{"formula": "Li2SnGeBr6", "sg": "No. 146", "xc": "r²SCAN+rVV10", "avg. Bader vol. (Li) [Å3]": 3.9, "avg. Bader vol. (Sn) [Å3]": 25.9, "avg. Bader vol. (Ge) [Å3]": 20.4, "avg. Bader vol. (Br) [Å3]": 37.7}
{"formula": "CaAl2P2", "sg": "No. 194", "xc": "r²SCAN", "CBM effective mass [m0]": 0.37}
{"formula": "Ba2HfTiS6", "sg": "R-3m", "xc": "r²SCAN shifted to the HSE06 gap", "refractive index at 589 nm (E ⊥ c)": 3.29, "nc(589 nm)": 3.44}
{"formula": "SrPr2Al2O7", "sg": "No. 139", "xc": "r²SCAN", "hole effective mass in the ab plane [m0]": 0.96}